Computed values

When Au3Ca2Ga4Ni (P-4m2, No. 115) is calculated with PBEsol, the lowest Γ-point phonon frequency excluding acoustic modes (imaginary reported as negative) is 35.37 cm^-1.

We ran r²SCAN on Nb3S5 (P1, No. 1) and found that its unit-cell edge length a is 5.833 angstrom, its unit-cell parameter b is 7.143 angstrom, its lattice parameter c is 7.913 angstrom, its ρ_calc is 4.961 g/cm3 and its average nearest-neighbor distance is 2.441 angstrom.

When LiO (Cmce, No. 64) is calculated with TASK, the harmonic mean of the directional hole effective masses is 1.984 m_0.

When MnFe2In3 (P4/mmm) is calculated with PET-OMat-S (machine-learned potential) (remark: not the ground state), the E_form is 0.28 eV/atom.

When Hf2P2PdRu (Cm, No. 8) is calculated with HSE06, the calculated bandgap energy is 1.36 eV.

When ordered GeSe0.5Te0.5 (Pmn21, No. 31) is calculated with r²SCAN+rVV10, the calculated bandgap energy is 0.52 eV.

When ordered Ni3In0.5Al0.25Ga0.25 (I4/mmm, No. 139) is calculated with TM, the magnetic moment per atom is 0.20 μB/atom.

We ran r²SCAN on Bi4CoP4Rh3 (P1, No. 1) (-2% biaxial strain in the (100) plane) and found that its atomic volume is 18.7 Å3/atom.